{"formula": "RhAl thermal ALD on Al/Rh-terminated RhAl(110) using RhCl3 followed by Al(CH3CH(CH2)CH3)3", "case": "doses: 10 Pa for 2 s then 100 Pa for 10 s, with 5 s purges", "xc": "a mean-field microkinetic model on rev-vdW-DF2 (worse than guessing on published processes)", "remark": "this model missed its lab check; growth from the precursor alone may be false; saturation is unsure, as dense layers rebuild the surface; self-limited growth, with solid C favoured; growth may be false, as a reactant would probably just condense", "net areal density of Al atoms added per cycle at 100 °C [atoms/nm²]": 5.5, "net areal density of Rh atoms added per cycle at 100 °C [atoms/nm²]": 5.5, "net areal density of Al atoms added per cycle at 200 °C [atoms/nm²]": 7.7, "net areal density of Rh atoms added per cycle at 200 °C [atoms/nm²]": 7.6}
{"formula": "thermal ALD of IrAl on Al/Ir-terminated IrAl(110) from IrCl(CO)3, then Al(CH3)2Cl, then H2", "case": "doses: 10 Pa for 2 s then 100 Pa for 10 s then 100 Pa for 10 s, with 5 s purges", "xc": "a mean-field microkinetic model on RPBE//rev-vdW-DF2 (worse than guessing on published processes)", "remark": "this model missed its lab check; growth from the precursor alone may be false; the model has no sink for the precursor's carbon, so any that stays limits growth; saturation is unsure, as dense layers rebuild the surface; self-limited growth, off the film's composition; not yet steady", "net areal density of Al atoms added per cycle at 100 °C [atoms/nm²]": 0.00, "net areal density of Ir atoms added per cycle at 100 °C [atoms/nm²]": 0.46}
{"formula": "thermally driven ALD of RuAl on (100)-oriented, Al-terminated RuAl with the pulse sequence Ru3(CO)12 → AlH3(N(CH3)3)", "case": "doses: 10 Pa for 2 s then 100 Pa for 10 s, with 5 s purges", "xc": "a mean-field microkinetic model on optB88-vdW//rev-vdW-DF2 (worse than guessing on published processes)", "remark": "this model missed its lab check; growth from the precursor alone may be false; the model has no sink for the precursor's carbon, so any that stays limits growth; some by-products' volatility is assumed; the cycles deposit an excess of the co-reactant's metal, with solid Al2O3 favoured; the co-reactant alone keeps depositing its own metal", "net areal density of Al atoms added per cycle at 200 °C [atoms/nm²]": 6.5, "net areal density of Ru atoms added per cycle at 200 °C [atoms/nm²]": 0.00, "net areal density of Al atoms added per cycle at 300 °C [atoms/nm²]": 1300, "net areal density of Ru atoms added per cycle at 300 °C [atoms/nm²]": 0.00}
{"formula": "Al3Ta thermal ALD with alternating TaF5 and Al(CH3)3 pulses, TaF5 first, on Al-terminated Al3Ta(110)", "case": "doses: 10 Pa for 2 s then 100 Pa for 10 s, with 5 s purges", "xc": "a mean-field microkinetic model on optB88-vdW//rev-vdW-DF2 (worse than guessing on published processes)", "remark": "this model missed its lab check; saturation is unsure, as dense layers rebuild the surface; self-limited growth, off the film's composition, with solid TaC favoured; not yet steady", "net areal density of Al atoms added per cycle at 200 °C [atoms/nm²]": 0.00, "net areal density of Ta atoms added per cycle at 200 °C [atoms/nm²]": 0.34, "net areal density of Al atoms added per cycle at 300 °C [atoms/nm²]": 0.057, "net areal density of Ta atoms added per cycle at 300 °C [atoms/nm²]": 0.69}
{"formula": "thermal ALD of CuAl2 on Al-terminated θ-CuAl2(001) from [CuCl]3, then AlH3(N(CH3)3)", "case": "doses: 10 Pa for 2 s then 100 Pa for 10 s, with 5 s purges", "xc": "a mean-field microkinetic model on RPBE//rev-vdW-DF2 (worse than guessing on published processes)", "remark": "this model missed its lab check; growth from the precursor alone may be false; some by-products' volatility is assumed; saturation is unsure, as dense layers rebuild the surface; unlimited, CVD-like growth from an endless supply of gas, off the film's composition; the amount may depend on the film's assumed reach; the co-reactant alone keeps depositing its own metal", "net areal density of Al atoms added per cycle at 100 °C [atoms/nm²]": 16000, "net areal density of Cu atoms added per cycle at 100 °C [atoms/nm²]": 80, "net areal density of Al atoms added per cycle at 200 °C [atoms/nm²]": 420000, "net areal density of Cu atoms added per cycle at 200 °C [atoms/nm²]": 82, "net areal density of Al atoms added per cycle at 300 °C [atoms/nm²]": 910000, "net areal density of Cu atoms added per cycle at 300 °C [atoms/nm²]": 81}
{"formula": "thermal ALD of CoAl on Al/Co-terminated CoAl(110) from Co(iPr-amd)2, then Al(CH3CH(CH2)CH3)3", "case": "doses: 10 Pa for 2 s then 100 Pa for 10 s, with 5 s purges, iPr-amd: N,N'-diisopropylacetamidinate", "xc": "a mean-field microkinetic model on r2SCAN+rVV10//rev-vdW-DF2 (worse than guessing on published processes)", "remark": "this model missed its lab check; the precursor already loosens a ligand as it lands; the model has no sink for the precursor's carbon, so any that stays limits growth; the precursor may be bound too weakly, as this method favours another spin; the slab's lower magnetic state isn't used; no growth of CoAl, with solid AlN favoured; that may be false, as this functional puts deposition too far uphill; not yet steady", "net areal density of Al atoms added per cycle at 200 °C [atoms/nm²]": 0.070, "net areal density of Co atoms added per cycle at 200 °C [atoms/nm²]": 0.00}
{"formula": "thermal atomic layer deposition of TiAl on Al-terminated γ-TiAl(110) using Ti(N(CH3)2)4 followed by Al(CH3)2Cl and then H2", "case": "doses: 10 Pa for 2 s then 100 Pa for 10 s then 100 Pa for 10 s, with 5 s purges", "xc": "a mean-field microkinetic model on rev-vdW-DF2 (worse than guessing on published processes)", "remark": "this model missed its lab check; the model has no sink for the precursor's carbon, so any that stays limits growth; saturation is unsure, as dense layers rebuild the surface; no growth of TiAl, with solid TiC favoured; that may be false, as this functional puts deposition too far uphill", "net areal density of Al atoms added per cycle at 200 °C [atoms/nm²]": 0.00, "net areal density of Ti atoms added per cycle at 200 °C [atoms/nm²]": 0.00}
{"formula": "thermal ALD of Al3Ti on Al-terminated Al3Ti(110) from Ti(CH3)2Cp2, then Al(CH3)3", "case": "doses: 10 Pa for 2 s then 100 Pa for 10 s, with 5 s purges", "xc": "a mean-field microkinetic model on optB88-vdW//rev-vdW-DF2 (worse than guessing on published processes)", "remark": "this model missed its lab check; the model has no sink for the precursor's carbon, so any that stays limits growth; saturation is unsure, as dense layers rebuild the surface; no growth of Al3Ti, with solid C favoured; that may be false, as this functional puts deposition too far uphill; the co-reactant alone keeps depositing its own metal", "net areal density of Al atoms added per cycle at 400 °C [atoms/nm²]": 0.00, "net areal density of Ti atoms added per cycle at 400 °C [atoms/nm²]": 0.00}
{"formula": "NiCl2/Al(CH3)3/H2 thermal ALD of NiAl (dosed in that order) on Al/Ni-terminated NiAl(110)", "case": "doses: 10 Pa for 2 s then 100 Pa for 10 s then 100 Pa for 10 s, with 5 s purges", "xc": "a mean-field microkinetic model on rev-vdW-DF2 (worse than guessing on published processes)", "remark": "this model missed its lab check; growth from the precursor alone may be false; self-limited growth, off the film's composition; the amount may depend on the film's assumed reach", "net areal density of Al atoms added per cycle at 300 °C [atoms/nm²]": 2.3, "net areal density of Ni atoms added per cycle at 300 °C [atoms/nm²]": 4.7}